polar o-Hf0.5Zr0.5O2 with 6.25% of the cations replaced by Mg and 3.12% of the O sites left vacant as compensation, clamped to the polar phase's (001) plane at +2% biaxial strain, in its own lowest orientation, one quasi-random Hf15Zr15Mg2O62 cell
functional: LDA
remark: not checked against measurements
minimum pseudocubic lattice parameter: 4.938 Å
bpc (apc ≤ bpc ≤ cpc): 5.102 Å
longest pseudocubic lattice parameter: 5.270 Å

zircon-type hafnium silicate, iron substituting for hafnium, charge +1, spin 7/2, about C1 symmetry, nucleus: Hf with 8 O at 2.06 to 2.30 Å, 3.84 Å from the atom with the most spin
functional: r2SCAN on HSE06 geometries
Voronoi spin population of the atom: -0.010 electrons

atomic I adsorbed on Co/Si-terminated CoSi(100) precovered with 0.6 iPr-dad per nm², 1.56 nm² cell, iPr-dad: 1,4-diisopropyl-1,4-diazabutadiene
functional: optB88-vdW//rev-vdW-DF2
remark: the same calculation in rev-vdW-DF2 missed its lab check on clean surfaces
energy of adsorption (negative = exothermic): -2.90 eV

the reaction HCN* → CH* + N* on Al/Ru-terminated RuAl(110)
functional: harmonic transition-state theory on rev-vdW-DF2
remark: this method missed its lab check on barriers
log10 of the rate constant of the forward reaction in s⁻¹ at 200 °C: -1.6
log10 of the rate constant of the forward reaction in s⁻¹ at 300 °C: 1.0
log10 of the rate constant of the forward reaction in s⁻¹ at 400 °C: 2.8
base-10 logarithm of the per-site reverse rate constant in s⁻¹ at 300 °C and unit coverages: -3.1
log10 of the reaction probability per incident gas molecule at 300 °C: 0.0